Simulation summary

compound	case	theory	remark	result
bare Re(0001) substrate	ordered monolayer of the thiol C6H6S (R-SH → RS* + ½ H2, R = phenyl), 3.81 molecules per square nanometre, with 2 in the computational cell	optB88-vdW on rev-vdW-DF2 geometries	this kind of calculation missed its lab check; such changes were mostly too negative; noisy by about 0.05 eV; a ring has leant over, and binds through its carbons	change in work function on coating -1.59 eV
clean TiN(100)	ordered monolayer of the phosphonic acid C11H25O4P (R-PO(OH)2 → RPO3H* + ½ H2, R = 11-hydroxyundecyl), 3.74 molecules per square nanometre, with 1 in the computational cell	BEEF-vdW on rev-vdW-DF2 geometries	this kind of calculation missed its lab check; such changes were mostly too negative	change in work function on coating 1.17 eV
bare CoSi2(111), ending in a Si-Co-Si trilayer	ordered monolayer of the amine C12H27N (R-NH2 → RNH2*, R = dodecyl), 3.28 molecules per square nanometre, with 2 in the computational cell	optB88-vdW on rev-vdW-DF2 geometries	this kind of calculation missed its lab check; such changes were mostly too negative; noisy by about 0.05 eV	change in work function on coating -2.79 eV
bare Au(111)	ordered monolayer of the phosphonic acid C2H7O3P (R-PO(OH)2 → RPO3H* + ½ H2, R = ethyl), 3.43 molecules per nm², 1 per cell	BEEF-vdW on rev-vdW-DF2 geometries	this kind of calculation missed its lab check; such changes were mostly too negative; without the herringbone reconstruction	change in work function on coating -0.62 eV
bare tetragonal SrTiO3(001), TiO2-ended	ordered monolayer of the carboxylic acid C7H6O2 (R-COOH → RCOO* + H*, R = phenyl, H* on a surface anion), 2.2 molecules per square nanometre, with 2 in the computational cell	optB88-vdW on rev-vdW-DF2 geometries	this kind of calculation missed its lab check; such changes were mostly too negative	change in work function on coating (the step in the vacuum level, with no band bending) -1.18 eV
clean rutile GeO2(110)	ordered monolayer of the carboxylic acid C7H6O2 (R-COOH → RCOO* + H*, R = phenyl, H* on a surface anion), 2.8 molecules per square nanometre, with 1 in the computational cell	rev-vdW-DF2	this kind of calculation missed its lab check; sensitive to the slab's thickness; such changes were mostly too negative	change in work function on coating (the step in the vacuum level, with no band bending) -3.04 eV
clean rutile TiO2(110)	ordered monolayer of C6H6O (R-OH → RO* + H*, R = phenyl, H* on a surface anion), 5.23 molecules per square nanometre, with 2 in the computational cell	BEEF-vdW on rev-vdW-DF2 geometries	this kind of calculation missed its lab check; sensitive to the slab's thickness; such changes were mostly too negative; not every molecule is bonded to the surface; protons moved, so the layer isn't quite the equation's product	change in work function on coating (the step in the vacuum level, with no band bending) -1.29 eV
clean RuAl(110)	ordered monolayer of the phosphonic acid C11H23O3P (R-PO(OH)2 → RPO3H* + ½ H2, R = undec-10-enyl), 3.99 molecules per square nanometre, with 1 in the computational cell	rev-vdW-DF2	this kind of calculation missed its lab check; r2SCAN+rVV10's magnetism here may be an artefact; such changes were mostly too negative	change in work function on coating -0.82 eV
bare Ni(111)	ordered monolayer of the carboxylic acid C12H25NO2 (R-COOH → RCOO* + ½ H2, R = 11-aminoundecyl), 4.81 molecules per nm², 1 per cell	rev-vdW-DF2	this kind of calculation missed its lab check; such changes were mostly too negative	change in work function on coating -2.42 eV
clean (001) surface of tetragonal, β-Mo2N-structured W2N	ordered monolayer of the carboxylic acid C7H6O2 (R-COOH → RCOO* + ½ H2, R = phenyl), 3.64 molecules per square nanometre, with 2 in the computational cell	BEEF-vdW on rev-vdW-DF2 geometries	this kind of calculation missed its lab check; such changes were mostly too negative; a carboxylate has bent over, and binds through its carbon too; a ring has leant over, and binds through its carbons	change in work function on coating -0.97 eV
clean TiC(100)	ordered monolayer of the thiol C6H6S (R-SH → RS* + ½ H2, R = phenyl), 3.57 molecules per square nanometre, with 1 in the computational cell	BEEF-vdW on rev-vdW-DF2 geometries	this kind of calculation missed its lab check; such changes were mostly too negative	change in work function on coating -1.50 eV
bare ZrN(100)	ordered monolayer of the amine C18H39N (R-NH2 → RNH2*, R = octadecyl), 3.18 molecules per nm², 1 per cell	rev-vdW-DF2	this kind of calculation missed its lab check; such changes were mostly too negative; its size may be too small, as electrons can leak through the layer	change in work function on coating -1.08 eV
bare Ta(110) substrate	ordered monolayer of the carboxylic acid C7H6O2 (R-COOH → RCOO* + ½ H2, R = phenyl), 3.72 molecules per square nanometre, with 2 in the computational cell	r²SCAN+rVV10 on rev-vdW-DF2 geometries	this kind of calculation missed its lab check; such changes were mostly too negative; a carboxylate has bent over, and binds through its carbon too	change in work function on coating -1.44 eV
clean GaN(10-10)	ordered monolayer of the phosphonic acid C11H23O3P (R-PO(OH)2 → RPO3H* + H*, R = undec-10-enyl, H* on a surface anion), 2.43 molecules per square nanometre, with 2 in the computational cell	r²SCAN+rVV10 on rev-vdW-DF2 geometries	this kind of calculation missed its lab check; such changes were mostly too negative; protons moved, so the layer isn't quite the equation's product	change in work function on coating (the step in the vacuum level, with no band bending) 1.05 eV
hydrogen-terminated silicon (110) surface with a single hydrogen atom on every outermost silicon atom	ordered monolayer of the alkene C10H20 (Si-H* + R-CH=CH2 → Si-CH2CH2R*, R = octyl), 4.79 molecules per square nanometre, with 2 in the computational cell	rev-vdW-DF2	this kind of calculation missed its lab check; such changes were mostly too negative	change in work function on coating (the step in the vacuum level, with no band bending) -0.75 eV
bare hexagonal La2O3(0001)	ordered monolayer of the carboxylic acid C11H5F17O2 (R-COOH → RCOO* + H*, R = 1H,1H,2H,2H-perfluorodecyl, H* on a surface anion), 2.99 molecules per nm², 2 per cell	r²SCAN+rVV10 on rev-vdW-DF2 geometries	this kind of calculation missed its lab check; such changes were mostly too negative; includes a rearrangement of the surface	change in work function on coating (the step in the vacuum level, with no band bending) 0.01 eV
adsorbate-free wurtzite-structure ZnO(10-10)	ordered monolayer of the thiol C7H8S (R-SH → RS* + H*, R = benzyl, H* on a surface anion), 3.98 molecules per square nanometre, with 2 in the computational cell	rev-vdW-DF2	this kind of calculation missed its lab check; such changes were mostly too negative	change in work function on coating (the step in the vacuum level, with no band bending) -0.64 eV
OH-terminated α-quartz SiO2(0001) with 9.7 geminal OH groups per nm²	ordered monolayer of the aminosilane C15H36N2Si (O-H* + R-SiMe2(NMe2) → O-SiMe2R* + HNMe2, R = 11-aminoundecyl), 1.95 molecules per square nanometre, with 2 in the computational cell	r²SCAN+rVV10 on rev-vdW-DF2 geometries	this kind of calculation missed its lab check; such changes were mostly too negative	change in work function on coating (the step in the vacuum level, with no band bending) -0.86 eV
bare Al(111) substrate	ordered monolayer of the sulfonic acid C8H18O3S (R-SO3H → RSO3* + ½ H2, R = octyl), 4.15 molecules per square nanometre, with 2 in the computational cell	rev-vdW-DF2	this kind of calculation missed its lab check; such changes were mostly too negative; a thicker slab binds a little more weakly	change in work function on coating -0.84 eV
bare Ru(10-10) substrate	ordered monolayer of the amine C12H27N (R-NH2 → RNH2*, R = dodecyl), 4.36 molecules per square nanometre, with 1 in the computational cell	r²SCAN+rVV10 on rev-vdW-DF2 geometries	this kind of calculation missed its lab check; such changes were mostly too negative	change in work function on coating -2.91 eV
clean MgO(100)	ordered monolayer of the thiol C12H26S (R-SH → RS* + H*, R = dodecyl, H* on a surface anion), 4.55 molecules per square nanometre, with 2 in the computational cell	optB88-vdW on rev-vdW-DF2 geometries	this kind of calculation missed its lab check; such changes were mostly too negative; protons moved, so the layer isn't quite the equation's product	change in work function on coating (the step in the vacuum level, with no band bending) 0.53 eV
bare AlN(10-10)	ordered monolayer of the phosphonic acid C11H23O3P (R-PO(OH)2 → RPO3H* + H*, R = undec-10-enyl, H* on a surface anion), 3.24 molecules per nm², 1 per cell	r²SCAN+rVV10 on rev-vdW-DF2 geometries	this kind of calculation missed its lab check; such changes were mostly too negative; protons moved, so the layer isn't quite the equation's product	change in work function on coating (the step in the vacuum level, with no band bending) 1.05 eV
bare Pd(111) substrate	ordered monolayer of the phosphonic acid C10H6F17O3P (R-PO(OH)2 → RPO3H* + ½ H2, R = 1H,1H,2H,2H-perfluorodecyl), 3.81 molecules per square nanometre, with 1 in the computational cell	BEEF-vdW on rev-vdW-DF2 geometries	this kind of calculation missed its lab check; r2SCAN+rVV10's magnetism here may be an artefact; such changes were mostly too negative	change in work function on coating 0.97 eV
bare β-Mo2N(001)	ordered monolayer of the carboxylic acid C13H26O2 (R-COOH → RCOO* + ½ H2, R = dodecyl), 5.54 molecules per nm², 1 per cell	optB88-vdW on rev-vdW-DF2 geometries	this kind of calculation missed its lab check; r2SCAN+rVV10's magnetism here may be an artefact; such changes were mostly too negative; noisy by about 0.05 eV	change in work function on coating -0.97 eV